First-principles data

At the r²SCAN+U shifted to the HSE06 gap level, K3Ni2O4 (P21/m, monoclinic) shows a calculated absorption onset energy minus bandgap of 0.08 eV, a photon energy at which the direct absorption coefficient reaches 10 μm⁻¹ of 2.34 eV, a direct contribution to the absorption coefficient at 589 nm of 0.00 per μm and an ideal solar cell efficiency η (thickness L = 0.5 μm, direct absorption) of 12.9 %.
According to r²SCAN, Cs2KPu3O12 (R-3m) has a valence band effective density of states Nv at 300 K of 2.2e+20 cm⁻³, an energy offset ΔE to the next same-spin valence band of 0.16 eV and an energy spacing ΔE between the α- and β-spin valence-band tops of 0.09 eV.
According to r²SCAN, Cr2Pd8As (Immm, orthorhombic) has a nearest-neighbour Pd–As distance of 2.37 Å, a Pd–Pd nearest-neighbor distance of 2.69 Å and a nearest-neighbour Cr–Pd distance of 2.70 Å.
According to r²SCAN, MgSnP2O7 (P-1, triclinic) has a nearest-neighbour P–O distance of 1.51 Å, a nearest-neighbour Mg–O distance of 1.97 Å and a nearest-neighbour Sn–O distance of 2.19 Å.
According to r²SCAN+rVV10, Cs2CeBi2Se6 (C2/m, monoclinic) has an average Bader volume of Cs of 39.0 Å3, an average Bader volume of Ce of 19.7 Å3, an average Bader volume of Bi of 23.8 Å3 and an average Bader volume of Se of 37.9 Å3.
According to r²SCAN, Pd5Zn4In (P4/mmm) has a real permittivity ε′ at 633 nm of -8.3 and an ε″(633 nm) of 7.0.
At the r²SCAN level, Cr3CoB3 (Cmcm, orthorhombic) shows a volume of 9 Å³/atom.
According to r²SCAN, Hf3Ga2Sb (Pbcm, orthorhombic) has a rigidity modulus of 72.2 GPa, an elastic modulus (E) of 183 GPa, a negative ratio of transverse to axial strain of 0.26, a calculated density of 11.5 g/cm³, a B of 129 GPa and a universal anisotropy index A^U of 0.17.
At the r²SCAN level, MgRhSn4 (I4/mcm) shows a D(EF) with spin-orbit interaction of 0.44 per eV per atom.
According to r²SCAN, Ba2IrPtGe (P4/nmm, tetragonal) has a rigidity modulus of 20.9 GPa, an elastic modulus (E) of 55.4 GPa, a negative ratio of transverse to axial strain of 0.32, a calculated density of 8.49 g/cm³, a B of 49.5 GPa and a universal anisotropy index A^U of 2.7.
At the r²SCAN level, Tl2UV2S6 (C2/m) shows an E_hull of 0.0 meV atom⁻¹, an atomization energy per atom of 4.55 eV atom⁻¹, a calculated density of 5.92 g/cm³ and a DFT+SOC formation energy of -1.193 eV atom⁻¹.
According to r²SCAN, Sr3Te4O11 (P-1) has a density of states effective mass for electrons of 3.0 m_0, a Nc at 300 K of 1.3e+20 cm⁻³, an energy difference between the first and second conduction bands of 0.16 eV, an effective mass of holes of 6.0 m_0, an effective hole mass for density of states calculations of 7.8 m_0 and a valence band effective density of states Nv at 300 K of 5.5e+20 cm⁻³.